Calculated properties

r2SCAN run on tetragonal TiRu2NiAl2 [P4mm, #99], hafnium-for-titanium substitution (HfTi), sublattice concentration 1/4 finished: lattice parameter a = 3.045 Å, c-axis length = 8.752 Å, average distance from the impurity site to the 14 nearest atoms = 2.806 Å, change in cell volume per atom = 1.704 %
PBEsol run on orthorhombic SrMgPtGa2 [Imm2, #44] (remark: without LO-TO splitting) finished: ω_max(Γ) = 272 cm^-1
HSEsol run on monoclinic Zr2Ti3Ge4(010) surface [P21/c, #14], 3.4 Å thick film finished: mean density of states in a window of roughly ±0.2 eV centred on EF = 0.635 states/eV per atom
r²SCAN+D3(BJ)-ATM run on cubic Ba2ZrTiO6 [Fm-3m, #225], neutral zirconium-on-titanium antisite defect (ZrTi), pure-element reservoirs, 40-atom supercell finished: formation enthalpy = -0.5 eV
N12-SX run on cubic Cs2VBr6 [Fm-3m, #225] (remark: doubtful) finished: calculated width of the largest electronic gap close to EF = 1.718 eV, calculated electronic gap between occupied and empty levels = 1.718 eV
r²SCAN+D3(BJ) run on monoclinic Ge2S3Se [Cm, #8], phosphorus-for-sulfur substitution (PS) (site 2 of 3), x_P = 5.56% finished: net spin magnetization integrated over the cell = 1 μ_B, maximum local spin moment = 0.466 μ_B
PBEsol run on rhombohedral ZrTi2V2N5 [R-3m, #166], carbon-for-nitrogen substitution (C_{N}) (next to 6 V), sublattice concentration 1/20 finished: energy of substitution = 1.2 eV
r2SCAN run on trigonal Au3Ag7Al [P3, #143] finished: mean density of states in a window of roughly ±0.4 eV centred on EF = 0.269 states/eV per atom
r²SCAN+SOC run on tetragonal LiPdH(110) surface [P4/mmm, #123], 9.7 Å thick film (remark: doubtful) finished: WF = 3.1 eV
LDA run on monoclinic In2Ga2S5Se [C2, #5], neutral sulfur vacancy (VS) (site 2 of 3), pure-element reservoirs, 30-atom supercell (remark: doubtful: it includes the strain energy of another functional's geometry) finished: formation enthalpy = 2.9 eV
rVV10 run on triclinic NiV2F12 [P-1, #2] finished: ΔEf = -2.6 eV atom⁻¹
r²SCAN+D3(BJ)+SOC run on monoclinic Ga4AlP3Sb2 [Cm, #8], neutral phosphorus vacancy (VP) (next to 1 Al and 3 Ga), pure-element reservoirs, 30-atom supercell finished: formation enthalpy = 3.7 eV